Computed values

wurtzite AlN, Zn-on-Al substitution neighboring a Mg-on-Al substitution, +1 charge state, S = 3/2, symmetry close to C1 by DD-PBE0 on HSE06 geometries (remark: the ground state is unsure) → net spin on all the Al atoms 0.00 electrons, net spin on all the Mg atoms 0.04 electrons, net spin on all the N atoms 2.86 electrons, net spin on all the Zn atoms 0.10 electrons